We ran r2SCAN+rVV10 on MgBeS$_{2}$ (No. 122) and found that its bulk modulus is 77 GPa.
When ordered Sn$_{0.5}$Si$_{0.5}$ (No. 186) is calculated with r2SCAN+rVV10, the net moment is 0.00 μB/atom.
When α-V$_{3}$S is calculated with r2SCAN, the density is 6.15 g/cm³, the energy above competing phases is 43 meV/atom, the cohesive energy is 4.86 eV/atom and the states at Fermi level is 0.76 per eV per atom.
We ran r2SCANh on Pb$_{3}$W$_{2}$O$_{9}$ (No. 167) and found that its net moment is 0.00 μB/atom.